When a (001)-oriented monoclinic zirconium oxide surface (No. 14) (7.8 Å film) is calculated with DFT-LDA, the ionization potential is 7.44 eV.
As measured, bulk In0.5Ga0.5P (CuPt-ordered, R3m) has a band gap of 1.8 eV (298 K, spontaneously ordered sample, approximate value). When a (11-20)-oriented CuPt-ordered In0.5Ga0.5P surface (No. 160) (4.1 Å film) is calculated with HSE06@PBE, the theoretical band gap is 2.61 eV.
We ran LAK on a neutral tin vacancy (V_Sn) (12-fold site) in Remeika phase La3Co4Sn13 (40-atom cell) and found that its density of states within about 0.4 eV of the Fermi level is 0.322 states/eV per atom.
When a neutral Fe-on-Hf antisite (13-fold site) in Hf6FeGa2 (P-62m) (27-atom cell) is calculated with AM05, the density of states within about 0.4 eV of the Fermi level is 0.974 states/eV per atom, the spin polarisation near the Fermi level is -3.56 %, the net spin moment of the cell is 1.727 μB and the largest spin moment on one atom is 2.345 μB.
When a (001)-oriented orthorhombic Ru-Rh compound Ru2Rh surface (No. 63) (4.3 Å film) is calculated with PET-OMat-S (machine-learned potential), the surface energy is 2.41 J/m².
We ran DFT (PBE) on a (100)-oriented monoclinic Pt-Cu compound PtCu2 surface (No. 12) (7.9 Å film) and found that its surface energy is 1.75 J/m².
We ran HSE06@PBE on a (100)-oriented orthorhombic InGa2P2As surface (No. 44) (6.1 Å film) and found that its theoretical band gap is 1.14 eV.
We ran DFT (PBE) on a (100)-oriented orthorhombic ordered NiGe0.5Si0.5 surface (No. 31) (5.1 Å film) and found that its mean distance to the nearest neighbour is 2.287 Å, its distance between the film's outermost nuclei is 3.353 Å and its shortest distance between two atoms is 2.243 Å.